| Compound | Symmetry | System | Theory | Result | experimental value |
|---|---|---|---|---|---|
| GeSe2 | I-42d | Mn substituting for Ge, 1 in 16 | r2SCAN meta-GGA | cell length a 5.942 Å; lattice parameter c 9.514 Å; ⟨d⟩ from the doped site to its 4 NNs 2.370 Å; volume change per atom -0.784 % | - |
| PrTlTe2 (praseodymium thallium telluride) | R-3m | - | GGA-PBEsol | cell length a 4.481 Å; lattice parameter c 23.94 Å; density 7.185 g cm⁻³; average nearest-neighbor distance 3.205 Å; shortest interatomic distance 3.139 Å | a = 4.59, c = 24.23 Å (α-NaFeO2 type), density 6.76 g/cm³ (α-NaFeO2 type, X-ray density) |
| CaY2SnO6 | R3 | In substituting for Ca, 1 in 4 | r2SCAN meta-GGA | cell length a 5.686 Å; lattice parameter c 14.92 Å; ⟨d⟩ from the doped site to its 6 NNs 2.311 Å; volume change per atom 0.297 % | - |
| Y2NO | R-3m | - | r2SCAN meta-GGA | cell length a 3.420 Å; lattice parameter c 16.82 Å | - |
| Ti4NbCN4 | R-3m | - | r2SCAN meta-GGA | cell length a 3.022 Å; lattice parameter c 37.39 Å | - |
| MnFe3B4 (manganese iron boride) | Pmm2 | Cu atom occupying a Fe lattice site (site 3 of 3), 1 out of 12 | GGA-PBEsol | cell length a 2.873 Å; b 2.944 Å; lattice parameter c 7.417 Å; ⟨d⟩ from the doped site to its 7 NNs 2.182 Å; volume change per atom 0.347 % | - |
| intermetallic Au5Ag6Cu | Immm | - | r2SCAN meta-GGA | cell length a 4.012 Å; b 8.329 Å; lattice parameter c 12.15 Å | - |
| intermetallic SrCu4Sn | F-43m | Mn atom occupying a Cu lattice site, 1 out of 16 | r2SCAN meta-GGA | cell length a 7.399 Å; ⟨d⟩ from the doped site to its 6 NNs 2.634 Å; volume change per atom 1.437 % | - |